Computed values

Compound; Symmetry; Case; Method; Remark; Highest Γ-point phonon frequency [1/cm]
Sc2MnAuC; P4/mmm; -; PET-OMat-S (machine-learned potential); "not the ground state; without LO-TO splitting"; 717
C2H8N4O3; P2_1/c; -; PET-OMat-S+D3(BJ) (machine-learned potential); without LO-TO splitting; 3439
WO3; P6/mmm; -; DFT (r2SCAN); without LO-TO splitting; 879
CoGaGe; Pnma; -; MACE-MPA-0 (machine-learned potential); without LO-TO splitting; 277
LaMoAl4; Pmma; -; PET-OMat-S (machine-learned potential); without LO-TO splitting; 398
TiWCo5Pt; Pmm2; -; hybrid DFT (HSE06); without LO-TO splitting; 302
Y2Mn2Ga2Ge; C2/m; -; PET-OMat-S (machine-learned potential); without LO-TO splitting; 311
anti-CdCl2-type Cs2O; -; (0001) biaxial strain, ε = +1.5%; DFT-LDA; without LO-TO splitting; 312
SrSbO3; C2/m; -; DFT (r2SCAN); without LO-TO splitting; 621
Gd2CrO6; I-42m; -; CHGNet 0.3.0 (machine-learned potential); without LO-TO splitting; 857
Ca2LiIn3Al4; P-4m2; -; MACE-MPA-0 (machine-learned potential); without LO-TO splitting; 317
MnPd11; Immm; -; DFT (PBEsol); "not the ground state; without LO-TO splitting"; 225
MnPdGa2; P4/mmm; -; MACE-MPA-0 (machine-learned potential); "not the ground state; without LO-TO splitting"; 181
Lu3GeS2; C2/c; -; MACE-MPA-0 (machine-learned potential); without LO-TO splitting; 260
ordered Ba0.5Sr0.5Tl2O2; P2/m; -; rVV10; without LO-TO splitting; 388
MnRhNiGa; Pmmm; -; DFT-LDA; without LO-TO splitting; 276
Ta4Cu; I4/m; -; PET-OMat-S (machine-learned potential); without LO-TO splitting; 168
Ni2Cu4Al7Sn; Pm; -; MACE-MPA-0 (machine-learned potential); without LO-TO splitting; 345
Cs2AgCl; Cmcm; -; DFT (r2SCAN); without LO-TO splitting; 128
TiVNbN3; P3m1; -; MACE-MPA-0 (machine-learned potential); without LO-TO splitting; 549
NaCuS; P6_3/mmc; -; PET-MAD-S 1.6 (machine-learned potential); without LO-TO splitting; 288
Ba2YLuAu2Te6; C2/m; -; DFT (PBEsol); without LO-TO splitting; 161
Ta2FeCo2; Immm; -; SevenNet-l3i5 (machine-learned potential); without LO-TO splitting; 346
Au2ZnGeSe4; Pmn2_1; -; PET-OMAD-S (machine-learned potential); without LO-TO splitting; 272
CuAuIn3; P2/m; -; MACE-MPA-0 (machine-learned potential); without LO-TO splitting; 147
Lu2GeO2; I4/mmm; -; MACE-MPA-0 (machine-learned potential); without LO-TO splitting; 552
NaIn2Br3; Immm; -; SevenNet-0 (machine-learned potential); without LO-TO splitting; 143
Cs2US4; I4/mmm; -; GAM; without LO-TO splitting; 324
Cu2Bi2O2SSe; P4mm; -; MACE-MPA-0+D3(BJ) (machine-learned potential); without LO-TO splitting; 416
CeCu2Si2; I4/mmm; under an applied pressure of 12 GPa; DFT (r2SCAN); without LO-TO splitting; 491
Ni2Cu7; Immm; -; DFT (r2SCAN); without LO-TO splitting; 270
Mg2AlTaO6; R3; -; DFT (PBEsol); without LO-TO splitting; 805